DFT results

* Ca2PdZrO6 [Pmma]: r2SCAN net magnetic moment 0.00 μB per atom
* Cs5Ag5ZnAs4 [No. 10]: r2SCAN net magnetic moment 0.00 μB per atom
* W2Re3C5 [No. 187]: r2SCAN net magnetic moment 0.00 μB per atom
* MgPd5P4 [No. 127]: r²SCAN+rVV10 net magnetic moment 0.00 μB per atom
* TiRu2O6 [No. 12]: r2SCAN net magnetic moment 0.00 μB per atom
* Sr2LaSi [No. 86]: r2SCAN net magnetic moment 0.00 μB per atom
* Tl3MnO4 [No. 173]: r²SCAN+U+rVV10 net magnetic moment 0.25 μB per atom
* Y5Si2 [No. 26]: r2SCAN net magnetic moment 0.00 μB per atom